Relaxed structures from a DFT study of Co on Zn's site in Zn2SnO4 (P4122)

They can include metastable forms and reference structures, such as a clean host or a free molecule. Learned potentials proposed many of the starting structures, and made any amorphous part.

A periodic cell (CoO64Sn16Zn31, charge +3), relaxed in r2SCAN with forces of up to 0.14 eV/Å left:
112
Lattice="6.133 6.133 -8.6148 6.133 -6.133 -8.6148 -6.133 6.133 -8.6148" pbc="T T T"
Zn 4.698 6.081 -23.704
O 6.075 4.583 -23.621
O 4.557 3.205 -21.621
O 4.584 6.066 -21.612
O 7.694 3.274 -21.467
Zn 6.08 4.689 -21.53
Zn 4.56 7.675 -20.458
O 2.931 4.552 -19.468
O 6.202 4.578 -19.462
Sn 7.57 3.06 -19.385
O 2.923 1.574 -19.31
O 6.197 1.56 -19.324
O 9.071 1.585 -19.31
O 2.926 7.703 -19.305
Zn 4.561 4.581 -18.308
O 7.704 0.05 -17.291
O 1.536 0.062 -17.269
Sn 3.031 1.421 -17.266
O 1.549 2.904 -17.308
O 7.728 2.928 -17.313
O 1.569 6.187 -17.29
O 1.576 9.052 -17.319
O 10.718 0.062 -17.161
Zn 6.128 1.364 -17.234
Sn 9.199 1.428 -17.237
O 4.568 6.182 -17.176
Sn 3.068 7.565 -17.235
O 4.535 0.062 -17.136
O 4.503 2.894 -17.097
Zn 1.555 4.583 -16.171
Zn 1.549 10.682 -16.164
O 9.405 1.554 -15.151
O 3.207 7.71 -15.159
Zn 4.792 -0.042 -15.08
O 6.035 1.555 -15.125
Sn -1.458 3.104 -15.064
Sn 4.727 3.103 -15.062
Zn -1.379 6.146 -15.075
Zn 4.776 6.15 -15.088
O -0.051 7.698 -15.129
Sn -1.428 9.191 -15.08
O 3.207 -1.561 -14.997
O 9.348 -1.576 -14.998
O 0.116 1.551 -14.977
O 3.015 1.582 -15.04
O -0.045 4.546 -15.003
O 3.199 4.536 -14.997
O 6.088 4.579 -15.017
Co 1.562 1.554 -14.008
Zn 7.69 1.558 -13.989
Zn 1.563 7.687 -14.02
O 4.565 -2.931 -13.018
O 4.551 -0.048 -12.997
O 1.566 0.128 -13.017
O 1.586 2.993 -12.965
O -1.56 3.199 -13.01
O 4.536 3.197 -13.014
O -1.571 6.074 -12.98
O 4.583 6.084 -12.992
Sn 3.11 -1.461 -12.941
Zn 6.147 -1.382 -12.924
Sn 9.193 -1.437 -12.924
O 7.703 -0.056 -12.878
Sn 3.106 4.722 -12.949
Zn -0.037 4.784 -12.924
Zn 6.149 4.768 -12.92
O 1.563 6.027 -12.879
O 7.711 -2.921 -12.847
O 7.713 3.201 -12.848
Zn 4.582 1.558 -11.833
Zn -1.563 7.687 -11.848
O 2.899 -1.523 -10.887
O 0.071 4.526 -10.873
O 2.901 4.49 -10.914
O -3.204 4.557 -10.85
Sn 7.568 -3.062 -10.783
O 6.185 -1.569 -10.831
Zn 7.511 0.001 -10.771
Sn 7.565 3.061 -10.773
O 6.185 4.565 -10.832
Zn 1.377 6.114 -10.771
O 6.204 -4.573 -10.741
Zn 1.384 -0.027 -10.68
O 0.07 1.522 -10.736
O 2.909 1.541 -10.694
O 6.188 1.56 -10.716
Sn 1.426 3.021 -10.741
Zn 4.591 -1.551 -9.691
Zn -1.567 4.559 -9.699
Zn 4.583 4.555 -9.701
Zn 6.119 -4.762 -8.713
O 1.581 2.917 -8.698
O 4.566 0.045 -8.554
O 1.569 0.06 -8.649
Zn -0.004 1.373 -8.605
Sn 3.076 1.43 -8.603
Zn 6.136 1.368 -8.618
O 4.615 -3.247 -8.501
O -1.566 2.924 -8.543
O 4.556 2.928 -8.537
Zn 1.565 -1.551 -7.528
Zn 1.564 4.558 -7.534
O -0.048 1.57 -6.524
O 3.217 1.578 -6.542
Sn -1.425 3.055 -6.478
O 3.205 -1.574 -6.376
O -0.052 4.558 -6.406
Zn 1.563 1.558 -5.391
Sn 3.058 -1.433 -4.301
O 1.572 -0.056 -4.26
Zn -1.539 1.561 -3.25
Zn 1.385 -0.013 -2.178

A periodic cell (CoO64Sn16Zn31, charge +3, atomic moments summing to 3.9 μB), relaxed in r2SCAN with forces of up to 0.16 eV/Å left:
112
Lattice="6.133 6.133 -8.6148 6.133 -6.133 -8.6148 -6.133 6.133 -8.6148" pbc="T T T"
Zn 4.723 6.107 -23.694
O 6.077 4.579 -23.617
O 4.562 3.207 -21.619
O 4.582 6.072 -21.601
O 7.702 3.245 -21.461
Zn 6.109 4.715 -21.529
Zn 4.567 7.685 -20.454
O 2.927 4.562 -19.464
O 6.202 4.584 -19.456
Sn 7.569 3.065 -19.381
O 2.924 1.576 -19.304
O 6.195 1.564 -19.323
O 9.066 1.583 -19.303
O 2.923 7.706 -19.299
Zn 4.57 4.575 -18.31
O 1.54 0.067 -17.27
O 7.702 0.057 -17.287
Sn 3.042 1.432 -17.251
O 1.551 2.918 -17.308
O 7.719 2.93 -17.311
O 1.558 6.196 -17.289
O 1.571 9.053 -17.312
O 10.715 0.066 -17.156
Zn 6.128 1.371 -17.231
Sn 9.2 1.435 -17.229
O 4.571 6.185 -17.171
Zn 0.003 7.532 -17.231
Sn 3.069 7.566 -17.23
O 4.542 0.062 -17.14
O 4.521 2.91 -17.115
Zn 1.55 4.583 -16.161
Zn 1.552 10.701 -16.152
O 3.208 7.706 -15.158
Zn 4.776 -0.031 -15.078
O 3.065 1.595 -15.094
O 6.041 1.558 -15.125
O 9.38 1.565 -15.149
Sn -1.451 3.089 -15.067
Sn 4.711 3.086 -15.069
Zn -1.394 6.144 -15.071
Zn 4.756 6.147 -15.082
O -0.055 7.694 -15.138
Sn -1.434 9.2 -15.074
O 3.206 -1.568 -14.991
O 6.083 -1.57 -15.01
O 9.346 -1.57 -14.992
O 0.044 1.572 -15.016
O 3.199 4.544 -14.992
O -0.053 4.558 -15
O 6.077 4.582 -15.015
Co 1.564 1.564 -13.99
Zn 7.688 1.558 -13.999
Zn 1.56 7.686 -14.008
O 4.566 -2.927 -13.007
O 4.554 -0.05 -12.992
O 1.574 0.043 -12.973
O -1.566 3.209 -13.005
O 4.545 3.202 -13.01
O -1.571 6.085 -12.983
O 4.579 6.081 -12.991
Sn 3.091 -1.453 -12.928
Zn 6.141 -1.39 -12.923
Sn 9.199 -1.439 -12.921
O 7.696 -0.056 -12.866
O 1.6 3.064 -12.895
Sn 3.088 4.711 -12.933
Zn -0.029 4.778 -12.918
Zn 6.145 4.761 -12.921
O 1.56 6.041 -12.876
O 7.71 -2.92 -12.842
O 7.707 3.208 -12.846
Zn 4.579 1.557 -11.835
Zn -1.56 7.697 -11.841
O 2.907 -1.533 -10.869
O 0.066 4.546 -10.859
O 2.913 4.521 -10.886
Sn 7.569 -3.063 -10.777
O 6.188 -1.557 -10.834
Zn 7.526 0.003 -10.768
Sn 7.568 3.068 -10.772
O -3.206 4.559 -10.849
O 6.188 4.571 -10.835
Zn 1.384 6.127 -10.766
O 6.196 -4.568 -10.727
Zn 1.388 -0.012 -10.709
O 0.068 1.541 -10.722
O 2.916 1.552 -10.687
O 6.192 1.561 -10.703
Sn 1.432 3.046 -10.743
Zn 4.584 -1.549 -9.691
Zn -1.56 4.575 -9.695
Zn 4.58 4.572 -9.696
Zn 6.117 -4.746 -8.673
O 1.568 0.065 -8.65
O 1.575 2.926 -8.692
O 4.576 0.063 -8.553
Zn 0 1.384 -8.608
Sn 3.069 1.446 -8.605
O 4.595 -3.222 -8.509
O -1.57 2.924 -8.537
O 4.562 2.93 -8.533
Zn 1.56 -1.555 -7.529
Zn 1.566 4.574 -7.53
O -0.055 1.566 -6.525
O 3.213 1.579 -6.544
Sn -1.429 3.062 -6.466
O 3.209 -1.562 -6.379
Zn 1.56 1.561 -5.389
Sn 3.061 -1.428 -4.303
O 1.567 -0.054 -4.255
Zn -1.548 1.559 -3.235
Zn 1.386 0 -2.165

A periodic cell (CoO64Sn16Zn31, charge -1), relaxed in r2SCAN with forces of up to 0.26 eV/Å left:
112
Lattice="6.133 6.133 -8.6148 6.133 -6.133 -8.6148 -6.133 6.133 -8.6148" pbc="T T T"
Zn 4.783 6.151 -23.686
O 6.083 4.575 -23.63
O 4.545 3.204 -21.627
O 4.575 6.073 -21.595
Zn 6.126 4.736 -21.522
O 7.709 3.192 -21.448
O 2.927 4.564 -19.478
Sn 7.566 3.057 -19.376
O 6.188 4.553 -19.428
O 2.923 1.588 -19.311
O 6.195 1.555 -19.326
O 9.069 1.576 -19.291
O 2.932 7.719 -19.31
Zn 4.568 4.584 -18.312
O 1.57 0.07 -17.297
O 7.714 0.065 -17.283
O 1.578 2.945 -17.335
O 7.723 2.926 -17.304
O 1.568 6.193 -17.29
O 1.578 9.071 -17.317
O 4.566 0.063 -17.176
O 10.722 0.066 -17.167
Zn 0.014 1.394 -17.234
Zn 6.137 1.374 -17.231
Sn 9.219 1.437 -17.219
Sn 3.071 1.45 -17.236
O 4.577 2.938 -17.174
O 4.568 6.2 -17.182
Zn 0.004 7.509 -17.232
Sn 3.064 7.57 -17.24
Zn 1.56 4.573 -16.148
O 3.186 1.63 -15.187
O 3.206 7.725 -15.168
Zn 4.74 0.016 -15.079
O -0.013 1.599 -15.128
O 6.073 1.571 -15.136
O 9.362 1.579 -15.149
Sn -1.411 3.079 -15.08
Sn 4.697 3.08 -15.095
Zn 4.753 6.143 -15.081
Zn -1.386 6.151 -15.079
O -0.059 7.709 -15.139
Sn -1.428 9.213 -15.088
O 3.201 -1.566 -14.99
O 6.072 -1.551 -15.026
O 9.344 -1.569 -15
O -0.06 4.598 -15.023
O 3.213 4.582 -15.008
O 6.075 4.577 -15.028
Co 1.528 1.51 -13.964
Zn 7.693 1.566 -14.011
Zn 1.559 7.692 -14.008
O 4.556 -2.925 -13.006
O 4.555 -0.047 -12.982
O -1.578 3.216 -13.006
O 4.555 3.21 -13.018
O -1.571 6.083 -12.981
O 4.56 6.078 -12.983
O 7.704 -2.919 -12.856
Sn 3.065 -1.435 -12.914
Zn 6.126 -1.359 -12.929
Sn 9.192 -1.42 -12.933
O 7.696 -0.046 -12.876
O 1.558 3.201 -12.872
Sn 3.056 4.699 -12.937
Zn 0.002 4.772 -12.923
Zn 6.124 4.763 -12.927
O 1.566 6.087 -12.867
O 1.543 -0.086 -12.813
O 7.708 3.21 -12.847
Zn -1.543 1.562 -11.855
Zn 4.574 1.571 -11.849
Zn -1.554 7.693 -11.842
Zn 4.573 7.688 -11.848
O -3.208 4.564 -10.857
O 2.929 4.551 -10.862
Sn 7.558 -3.053 -10.785
O 2.93 -1.59 -10.839
O 6.188 -1.551 -10.835
Zn 7.516 0.01 -10.775
Sn 1.427 3.063 -10.79
Sn 7.566 3.074 -10.774
O 0.057 4.57 -10.827
O 6.191 4.574 -10.83
Zn 1.388 6.128 -10.769
O 6.193 -4.561 -10.724
Zn 1.375 -0.017 -10.742
O 0.059 1.557 -10.709
O 2.923 1.571 -10.696
O 6.193 1.571 -10.717
Zn 4.58 -1.55 -9.694
Zn -1.56 4.583 -9.697
Zn 4.573 4.586 -9.7
O 1.567 0.065 -8.657
O 1.577 2.935 -8.711
O 4.564 0.069 -8.565
Zn 0.001 1.384 -8.617
Sn 3.065 1.447 -8.626
O 4.571 -3.198 -8.535
O -1.58 2.935 -8.536
O 4.559 2.936 -8.541
Zn 1.564 -1.556 -7.533
Zn -4.571 4.593 -7.542
Zn 1.559 4.58 -7.542
O 3.205 1.592 -6.553
O -0.063 1.577 -6.522
Sn -1.432 3.082 -6.464
O 3.212 -1.574 -6.379
Zn 1.556 1.562 -5.397
Sn 3.061 -1.426 -4.311
O 1.56 -0.052 -4.263
Zn 1.379 0.008 -2.162

A periodic cell (CoO64Sn16Zn31, charge -1, atomic moments summing to 2.2 μB), relaxed in r2SCAN with forces of up to 0.10 eV/Å left:
112
Lattice="6.133 6.133 -8.6148 6.133 -6.133 -8.6148 -6.133 6.133 -8.6148" pbc="T T T"
Zn 4.753 6.132 -23.691
O 6.074 4.569 -23.634
O 4.556 3.205 -21.62
O 4.565 6.076 -21.591
O 7.706 3.209 -21.454
Zn 6.132 4.761 -21.537
O 2.926 4.556 -19.466
Sn 7.565 3.066 -19.382
O 6.192 4.569 -19.441
O 2.925 1.575 -19.3
O 6.191 1.564 -19.326
O 9.061 1.578 -19.299
O 2.926 7.709 -19.299
Zn 4.574 4.572 -18.31
O 1.565 0.055 -17.283
O 7.701 0.057 -17.282
O 1.573 2.926 -17.312
O 7.71 2.928 -17.312
O 1.567 6.189 -17.284
O 1.576 9.058 -17.313
O 4.565 0.055 -17.174
O 10.698 0.056 -17.174
Sn 3.065 1.433 -17.23
Zn 6.132 1.372 -17.23
Sn 9.199 1.436 -17.229
O 4.566 6.187 -17.176
Sn 3.068 7.566 -17.228
O 4.558 2.926 -17.147
Zn 1.559 4.574 -16.148
Zn 1.559 10.705 -16.149
O 3.208 1.581 -15.162
O 9.342 1.574 -15.158
O 3.207 7.708 -15.159
Zn 4.759 -0.003 -15.077
O -0.056 1.566 -15.128
O 6.076 1.563 -15.133
Sn -1.43 3.067 -15.074
Sn 4.704 3.068 -15.074
Zn -1.38 6.133 -15.076
Zn 4.755 6.13 -15.077
O -0.058 7.697 -15.133
Sn -1.432 9.199 -15.076
O 3.208 -1.576 -14.995
O 6.076 -1.567 -15.019
O 9.339 -1.578 -14.993
O -0.057 4.571 -15.017
O 3.207 4.559 -14.993
O 6.076 4.569 -15.019
Co 1.559 1.563 -13.996
Zn 7.693 1.559 -14.002
Zn 1.559 7.693 -14.003
O 4.558 -2.927 -13.005
O 4.568 -0.056 -12.978
O -1.574 3.207 -13.003
O 4.56 3.207 -13.003
O -1.571 6.079 -12.976
O 4.566 6.079 -12.977
Sn 3.068 -1.434 -12.924
Zn 6.134 -1.372 -12.922
Sn 9.199 -1.436 -12.922
O 1.57 -0.056 -12.872
O 7.701 -0.057 -12.868
Sn 3.069 4.702 -12.923
Zn -0.002 4.768 -12.92
Zn 6.132 4.762 -12.922
O 1.568 6.08 -12.866
O 7.708 -2.928 -12.839
O 1.58 3.211 -12.832
O 7.708 3.205 -12.84
Zn -1.559 1.559 -11.842
Zn 4.573 1.559 -11.842
Zn -1.56 7.693 -11.841
O 2.925 -1.574 -10.853
O -3.207 4.557 -10.852
O 2.926 4.558 -10.85
Sn 7.565 -3.068 -10.769
O 6.191 -1.566 -10.825
Zn 1.38 -0.001 -10.765
Zn 7.51 -0.001 -10.769
Sn 1.43 3.066 -10.765
Sn 7.563 3.067 -10.77
O 0.057 4.57 -10.825
O 6.191 4.569 -10.825
Zn 1.379 6.133 -10.767
O 6.192 -4.57 -10.714
O 0.058 1.561 -10.712
O 2.925 1.574 -10.685
O 6.191 1.563 -10.712
Zn 4.574 -1.559 -9.695
Zn -1.56 4.573 -9.695
Zn 4.574 4.573 -9.695
O 1.567 0.056 -8.666
O 1.574 2.926 -8.696
Zn 6.132 -4.762 -8.617
O 4.564 0.056 -8.561
Zn 0 1.37 -8.614
Sn 3.065 1.435 -8.614
Zn 6.132 1.37 -8.614
O 4.561 -3.208 -8.531
O -1.574 2.926 -8.533
O 4.558 2.926 -8.532
Zn 1.56 -1.56 -7.533
Zn 1.559 4.573 -7.534
O -0.058 1.562 -6.517
O 3.206 1.576 -6.545
Sn -1.432 3.065 -6.461
O 3.208 -1.577 -6.378
Zn 1.559 1.559 -5.388
Sn 3.066 -1.436 -4.308
O 1.567 -0.057 -4.254
Zn -1.559 1.56 -3.228
Zn 1.379 -0.001 -2.154

A periodic cell (CoO64Sn16Zn31, atomic moments summing to 2.9 μB), relaxed in r2SCAN with forces of up to 0.17 eV/Å left:
112
Lattice="6.133 6.133 -8.6148 6.133 -6.133 -8.6148 -6.133 6.133 -8.6148" pbc="T T T"
Zn 4.754 6.133 -23.691
O 6.073 4.568 -23.635
O 4.556 3.205 -21.62
O 4.564 6.074 -21.59
O 7.708 3.206 -21.455
Zn 6.133 4.762 -21.536
O 2.927 4.556 -19.467
Sn 7.567 3.069 -19.388
O 6.193 4.568 -19.438
O 2.927 1.577 -19.296
O 6.195 1.565 -19.328
O 9.06 1.579 -19.296
O 2.927 7.709 -19.299
Zn 4.574 4.574 -18.309
O 1.567 0.058 -17.281
O 7.703 0.06 -17.281
O 1.576 2.926 -17.314
O 7.711 2.927 -17.317
O 1.569 6.19 -17.281
O 1.576 9.06 -17.313
O 4.564 0.057 -17.177
O 10.697 0.058 -17.177
Sn 3.066 1.435 -17.227
Zn 6.132 1.372 -17.23
Sn 9.203 1.437 -17.225
O 4.563 6.191 -17.178
Sn 3.066 7.569 -17.23
O 4.557 2.926 -17.144
Zn 1.559 4.573 -16.148
O 3.208 1.581 -15.161
O 9.341 1.576 -15.158
O 3.206 7.709 -15.161
Zn 4.757 -0.001 -15.077
O -0.057 1.567 -15.125
O 6.074 1.565 -15.131
Sn -1.433 3.064 -15.075
Sn 4.7 3.066 -15.073
Zn -1.381 6.133 -15.076
Zn 4.753 6.131 -15.076
O -0.061 7.698 -15.131
Sn -1.434 9.2 -15.076
O 3.206 -1.576 -14.991
O 6.073 -1.567 -15.021
O 9.338 -1.577 -14.992
O -0.06 4.568 -15.02
O 3.207 4.556 -14.992
O 6.073 4.566 -15.022
Co 1.56 1.563 -13.997
Zn 7.692 1.558 -14.001
Zn 1.559 7.691 -14.003
O 4.555 -2.927 -13.006
O 4.564 -0.059 -12.976
O -1.576 3.206 -13.005
O 4.558 3.206 -13.005
O -1.571 6.076 -12.974
O 4.563 6.076 -12.974
Sn 3.064 -1.436 -12.922
Zn 6.133 -1.372 -12.922
Sn 9.199 -1.437 -12.923
O 1.571 -0.057 -12.872
O 7.702 -0.058 -12.87
Sn 3.069 4.697 -12.924
Zn -0.001 4.766 -12.921
Zn 6.131 4.762 -12.923
O 1.57 6.075 -12.869
O 7.708 -2.928 -12.838
O 1.581 3.212 -12.832
O 7.709 3.205 -12.837
Zn -1.558 1.558 -11.843
Zn 4.573 1.558 -11.844
Zn -1.559 7.692 -11.84
O 2.927 -1.575 -10.853
O -3.207 4.556 -10.853
O 2.926 4.556 -10.854
Sn 7.567 -3.066 -10.769
O 6.193 -1.566 -10.823
Zn 1.381 -0.002 -10.766
Zn 7.511 0 -10.768
Sn 1.432 3.064 -10.767
Sn 7.566 3.065 -10.767
O 0.06 4.567 -10.824
O 6.193 4.567 -10.824
Zn 1.38 6.131 -10.767
O 6.193 -4.568 -10.714
O 0.06 1.562 -10.714
O 2.926 1.575 -10.683
O 6.192 1.564 -10.714
Zn 4.575 -1.558 -9.694
Zn -1.559 4.573 -9.695
Zn 4.574 4.574 -9.696
O 1.569 0.058 -8.665
O 1.576 2.927 -8.699
Zn 6.132 -4.76 -8.615
O 4.563 0.058 -8.562
Zn -0.001 1.371 -8.615
Sn 3.066 1.437 -8.614
Zn 6.133 1.37 -8.615
O 4.56 -3.206 -8.53
O -1.576 2.926 -8.53
O 4.557 2.927 -8.531
Zn 1.559 -1.56 -7.535
Zn -4.574 4.574 -7.535
Zn 1.558 4.574 -7.536
O -0.061 1.564 -6.515
O 3.206 1.577 -6.545
Sn -1.434 3.065 -6.461
O 3.207 -1.579 -6.376
Zn 1.558 1.558 -5.387
Sn 3.066 -1.437 -4.308
O 1.569 -0.059 -4.255
Zn -1.559 1.559 -3.228
Zn 1.379 -0.001 -2.153

A periodic cell (CoO64Sn16Zn31, charge +2, atomic moments summing to 4.8 μB), relaxed in r2SCAN with forces of up to 0.14 eV/Å left:
112
Lattice="6.133 6.133 -8.6148 6.133 -6.133 -8.6148 -6.133 6.133 -8.6148" pbc="T T T"
Zn 4.728 6.106 -23.693
O 6.078 4.58 -23.62
O 4.56 3.211 -21.618
O 4.582 6.075 -21.599
O 7.702 3.243 -21.458
Zn 6.109 4.721 -21.529
Zn 4.563 7.687 -20.453
O 2.929 4.557 -19.466
O 6.202 4.581 -19.452
Sn 7.568 3.065 -19.382
O 2.922 1.578 -19.303
O 6.194 1.564 -19.324
O 9.065 1.584 -19.301
O 2.926 7.712 -19.299
Zn 4.566 4.581 -18.308
O 1.54 0.07 -17.265
O 7.704 0.056 -17.284
O 1.553 2.918 -17.308
O 7.719 2.928 -17.312
O 1.569 6.193 -17.286
O 1.577 9.06 -17.316
O 10.714 0.066 -17.16
Sn 3.043 1.434 -17.25
Zn 6.129 1.368 -17.23
Sn 9.2 1.436 -17.229
O 4.567 6.189 -17.175
Zn 0.003 7.507 -17.23
Sn 3.068 7.57 -17.23
O 4.541 0.064 -17.146
O 4.521 2.91 -17.115
Zn 1.554 4.587 -16.162
Zn 1.553 10.694 -16.156
O 9.379 1.565 -15.152
O 3.209 7.712 -15.158
Zn 4.778 -0.031 -15.079
O 3.068 1.597 -15.095
O 6.04 1.558 -15.125
Sn -1.452 3.088 -15.067
Sn 4.713 3.089 -15.068
Zn -1.381 6.146 -15.073
Zn 4.765 6.146 -15.082
O -0.053 7.7 -15.125
Sn -1.429 9.198 -15.076
O 3.206 -1.565 -14.991
O 6.08 -1.572 -15.018
O 9.347 -1.572 -14.992
O 0.042 1.572 -15.018
O 3.2 4.543 -14.991
O -0.051 4.554 -15.002
O 6.08 4.577 -15.018
Co 1.565 1.564 -13.991
Zn 7.689 1.563 -13.996
Zn 1.565 7.689 -14.01
O 4.563 -2.929 -13.01
O 1.576 0.041 -12.974
O 4.549 -0.049 -12.99
O -1.564 3.207 -13.006
O 4.542 3.201 -13.01
O -1.575 6.082 -12.974
O 4.573 6.083 -12.983
Sn 3.091 -1.458 -12.929
Zn 6.142 -1.375 -12.923
Sn 9.199 -1.432 -12.921
O 7.702 -0.052 -12.875
O 1.603 3.066 -12.896
Sn 3.09 4.713 -12.933
Zn -0.031 4.783 -12.916
Zn 6.142 4.769 -12.922
O 1.561 6.041 -12.876
O 7.71 -2.919 -12.843
O 7.711 3.208 -12.843
Zn 4.581 1.559 -11.832
Zn -1.563 7.697 -11.843
O 2.906 -1.536 -10.871
O 0.068 4.544 -10.853
O 2.913 4.52 -10.885
O -3.207 4.564 -10.85
Sn 7.566 -3.06 -10.777
O 6.186 -1.563 -10.829
Zn 7.511 0.006 -10.769
Sn 7.565 3.068 -10.77
O 6.188 4.571 -10.83
Zn 1.379 6.126 -10.766
O 6.197 -4.567 -10.728
Zn 1.386 -0.013 -10.707
O 0.071 1.54 -10.733
O 2.915 1.553 -10.688
O 6.19 1.567 -10.713
Sn 1.432 3.044 -10.743
Zn 4.582 -1.549 -9.691
Zn -1.563 4.571 -9.696
Zn 4.583 4.567 -9.694
Zn 6.118 -4.747 -8.673
O 1.569 0.061 -8.653
O 1.578 2.924 -8.692
O 4.565 0.053 -8.553
Zn -0.002 1.374 -8.608
Sn 3.071 1.437 -8.604
O 4.595 -3.225 -8.51
O -1.568 2.928 -8.536
O 4.556 2.931 -8.531
Zn 1.563 -1.555 -7.53
Zn 1.565 4.569 -7.528
O -0.053 1.567 -6.519
O 3.213 1.58 -6.54
Sn -1.428 3.06 -6.468
O 3.206 -1.572 -6.375
Zn 1.562 1.564 -5.389
Sn 3.06 -1.43 -4.304
O 1.567 -0.053 -4.258
Zn -1.549 1.562 -3.236
Zn 1.38 -0.002 -2.166

A periodic cell (CoO64Sn16Zn31, charge +1), relaxed in HSE06 with forces of up to 0.13 eV/Å left:
112
Lattice="6.133 6.133 -8.6148 6.133 -6.133 -8.6148 -6.133 6.133 -8.6148" pbc="T T T"
Zn 4.758 6.128 -23.692
O 6.047 4.563 -23.633
O 4.537 3.197 -21.623
O 4.561 6.065 -21.595
Zn 6.129 4.743 -21.526
O 7.712 3.202 -21.436
Zn 4.58 7.68 -20.444
O 2.917 4.533 -19.469
Sn 7.576 3.07 -19.377
O 6.209 4.56 -19.425
O 2.901 1.583 -19.276
O 6.205 1.573 -19.306
O 9.066 1.582 -19.285
O 2.926 7.717 -19.287
Zn 4.58 4.592 -18.306
O 7.747 0.063 -17.276
O 1.434 2.848 -17.293
O 7.769 2.936 -17.317
O 1.57 6.2 -17.281
O 1.585 9.085 -17.325
O 4.517 0.063 -17.187
O 1.413 0.19 -17.249
O 10.85 0.189 -17.213
Sn 3.043 1.438 -17.223
Zn 6.132 1.356 -17.231
Sn 9.222 1.439 -17.239
O 4.554 6.209 -17.18
Sn 3.062 7.578 -17.224
O 4.495 2.936 -17.144
Zn 1.521 10.73 -16.151
Zn 1.536 4.596 -16.134
O -0.037 1.566 -15.284
O 3.199 1.583 -15.177
O 6.057 1.574 -15.157
O 9.363 1.582 -15.186
O 3.197 7.717 -15.167
Zn 4.738 -0.003 -15.075
Sn -1.434 3.064 -15.073
Sn 4.688 3.072 -15.084
Zn -1.388 6.138 -15.074
Zn 4.745 6.137 -15.078
O -0.075 7.706 -15.128
Sn -1.446 9.196 -15.073
O 3.186 -1.581 -14.991
O 9.343 -1.573 -14.991
O 3.19 4.544 -14.988
O -0.081 4.555 -15.017
O 6.056 4.56 -15.037
Zn 1.569 1.548 -14.013
Zn 7.685 1.55 -14.015
Zn 1.553 7.688 -13.997
O 4.547 -2.939 -13.009
O 4.554 -0.073 -12.979
O -1.576 3.186 -13.024
O 4.551 3.202 -13.025
O -1.578 6.057 -12.966
O 4.567 6.063 -12.965
Sn 3.062 -1.443 -12.927
Zn 6.127 -1.379 -12.936
Sn 9.198 -1.443 -12.926
O 1.565 -0.07 -12.882
O 7.708 -0.076 -12.881
Sn 3.072 4.69 -12.923
Zn 6.134 4.742 -12.936
Zn 0.003 4.754 -12.912
O 1.577 6.059 -12.869
O 7.705 -2.947 -12.824
O 1.585 3.195 -12.838
O 7.726 3.197 -12.84
Zn 4.579 1.555 -11.849
Zn -1.556 7.684 -11.833
Zn 4.564 7.681 -11.834
O 2.939 -1.589 -10.862
O -3.211 4.56 -10.856
O 2.944 4.552 -10.859
Sn 7.565 -3.068 -10.776
O 6.211 -1.578 -10.831
Zn 1.386 0.005 -10.769
Zn 7.519 0.005 -10.773
Sn 1.448 3.065 -10.77
Sn 7.576 3.064 -10.775
O 0.081 4.562 -10.815
O 6.216 4.563 -10.829
Zn 1.392 6.131 -10.772
O 0.076 1.575 -10.719
O 2.934 1.584 -10.68
O 6.207 1.573 -10.719
O 6.169 -4.567 -10.563
Zn 4.593 -1.537 -9.715
Zn -1.55 4.561 -9.698
Zn 4.609 4.597 -9.697
O 1.577 0.077 -8.667
O 1.587 2.93 -8.71
Co 6.131 -4.624 -8.616
O 4.696 -3.283 -8.556
O 4.56 0.067 -8.566
Zn -0.001 1.385 -8.616
Sn 3.07 1.446 -8.622
Zn 6.132 1.389 -8.616
O -1.588 2.93 -8.522
O 4.547 2.953 -8.523
Zn 1.552 -1.541 -7.541
Zn 1.548 4.562 -7.534
O 3.204 1.583 -6.56
O -0.08 1.576 -6.515
Sn -1.451 3.067 -6.461
O 3.214 -1.601 -6.377
O -0.083 4.562 -6.418
Zn 1.55 1.546 -5.403
Sn 3.064 -1.443 -4.306
O 1.57 -0.068 -4.252
Zn 1.372 -0.006 -2.156
